Computed values

We ran DFT (LDA) on NiAs-type ScTe (uniaxially strained by -1% along [1-100]) and found that its density of states within about 0.2 eV of the Fermi level is 0.780 states/eV per atom, its mean Fermi velocity is 3.219 10⁵ m/s, its energy relative to the unstrained cell is 0.589 meV/atom and its uniaxial stress, positive in tension is -0.707 GPa.